DFT results

crystal	symmetry	case	method	remark	result	experiment
wurtzite GaN	P63mc	-	r2SCAN	-	computed bandgap 2.35 eV	band gap 3.36 eV (hexagonal, 300 K)
Bi3Se4	R-3m	(0001) surface, ending in Se over Bi	r²SCAN+rVV10	-	Δz of surface Se (positive away from the slab center) 0.01 angstrom	-
SrBiO3	P21/c	-	r2SCAN	-	energy above the ground-state hull 0.0 meV per atom; atomization energy per atom 4.52 eV/atom; ρ 7.39 g/cm³; DFT+SOC formation energy -1.898 eV/atom	-
MgPtNbO6(100) surface	No. 102	3 O termination above MgPtNb	r2SCAN	-	E_vac − E_F 7.22 eV	-
Cu2CdSiTeSe3	No. 8	P replacing Si (P_{Si}), growth conditions giving the lowest defect formation energy	r²SCAN with HSE06 band edges	-	E_form at the VBM (q = +1) 0.98 eV; E_form at the VBM (q = 0) 1.91 eV; E_form at the VBM (q = -1) 3.20 eV	-
Fe10O11(010) surface	No. 2	half a layer of O termination above Fe and O, from the bulk band edges	r²SCAN+U	-	electron affinity χ 3.62 eV	-
beta-SiB3(110) surface	-	half a layer of B termination above Si and 2 B	r2SCAN	-	surface formation energy 2.05 J/m²	-
Hf2Pd2InSb	I-42d	(101) surface, ending in HfSb over Pd, from the bulk band edges	HSE06	-	electron affinity χ 3.66 eV	-
zircon (ZrSiO4)	-	pair made of P replacing Si and the Si vacancy (P_{Si}–V_{Si})	HSE06	the host may rearrange around P_Si–v_Si(+3); P_Si–v_Si(+3) has rearranged away from the named sites; the host may rearrange around P_Si–v_Si(+2); P_Si–v_Si can rearrange into a lower defect; a lower state of P_Si–v_Si(+2) may be missing; a lower state of P_Si–v_Si(+3) may be missing	(3+/2+) triple donor level above the valence band 0.70 eV; (3+/2+) triple donor level below the conduction band 5.75 eV	-
LaY3O6	No. 5	interstitial La (La_{i})	r²SCAN with HSE06 band edges	-	(3+/2+) triple donor level above the valence band 3.72 eV; (3+/2+) triple donor level below the conduction band 1.47 eV; (2+/1+) double donor level above the valence band 4.27 eV; (2+/1+) double donor level below the conduction band 0.92 eV; (1+/0) donor level above the valence band 4.40 eV; (1+/0) donor level below the conduction band 0.79 eV	-
Cu2Al2TeS3	No. 5	S vacancy (V_{S}), Wyckoff 4c, x = 0.25, y = 0.28, z = 0.74	r²SCAN with HSE06 band edges	further charges may be stable	number of unpaired electrons in the +2 charge state 0.00; number of unpaired electrons in the 0 charge state 0.00; number of unpaired electrons in the -1 charge state 1	-
monoclinic HfO2	-	pair made of C replacing O and Ti replacing Hf (C_{O}–Ti_{Hf})	HSE06	-	metastable (5+/4+) transition level above the valence band 1.70 eV; metastable (5+/4+) transition level below the conduction band 3.98 eV; metastable (4+/3+) transition level above the valence band 2.44 eV; metastable (4+/3+) transition level below the conduction band 3.25 eV; metastable (3+/2+) triple donor level above the valence band 2.16 eV; metastable (3+/2+) triple donor level below the conduction band 3.53 eV	-
LiBiF6(0001) surface	No. 148	half a layer of Li termination above 3 F, from the bulk band edges	r2SCAN	-	E_vac − E_VBM 9.84 eV	-
marcasite-type RuP2(110) surface	No. 58	P termination above P and 2 Ru	r2SCAN	-	isotropic surface stress f (tensile positive) 2.1 N/m	-
wurtzite-stannite Cu2HgGeS4	-	Cu-on-Hg antisite (Cu_{Hg}), growth conditions giving the lowest defect formation energy	r²SCAN with HSE06 band edges	-	E_form at the VBM (q = 0) 0.86 eV; E_form at the VBM (q = -1) 0.92 eV	-
Mg5SeS4	No. 139	N replacing Se (N_{Se}), growth conditions giving the lowest defect formation energy	r²SCAN with HSE06 band edges	further charges may be stable	E_form at the VBM (q = 0) 1.99 eV; E_form at the VBM (q = -1) 2.65 eV	-
MgScZr2N4	No. 74	neutral N vacancy (V_{N}), 8i site at (0.25, 0.25, 0.5), N-rich conditions	r2SCAN	-	defect formation enthalpy ΔH_f 4.25 eV	-
In2Se3	No. 164	-	r²SCAN+rVV10	-	In–Se nearest-neighbor distance 2.64 angstrom	-
ZnAl2O4 spinel(100) surface	No. 227	half a layer of Zn termination above 2 O	r2SCAN	-	surface formation energy 1.71 J/m²	-
CaMgSi	No. 62	Mg-on-Ca antisite (Mg_{Ca}), growth conditions giving the lowest defect formation energy	r²SCAN with HSE06 band edges	-	energy of defect formation with the Fermi level at the gap centre 0.33 eV	-
W7MoSe16	P-6m2	Mo on W's site, site 3j at 0.5 0.5 0, in the growth that favours it most	r²SCAN+rVV10 with HSE06 band edges	-	E_form at the VBM (q = 0) -0.02 eV	-
YB3O6	No. 72	interstitial Y (Y_{i})	r²SCAN with HSE06 band edges	-	number of unpaired electrons in the +3 charge state 0.00; number of unpaired electrons in the +1 charge state 0.00; number of unpaired electrons in the 0 charge state 1; number of unpaired electrons in the -1 charge state 0.00; number of unpaired electrons in the -2 charge state 1; number of unpaired electrons in the -3 charge state 0.00	-
ε-Bi2O3	-	S replacing O (S_{O}), site 8e, (x, y, z) = (0.13, 0.06, 0.83), μ limit with the lowest defect E_form	r²SCAN with HSE06 band edges	-	energy of defect formation with the Fermi level at the gap centre 1.13 eV	-
C16H12N2O8	No. 2	self-trapped hole (STH)	r²SCAN+rVV10	-	E_ST 0.11 eV; energy level above the valence band maximum 0.31 eV; lattice deformation energy 0.20 eV	-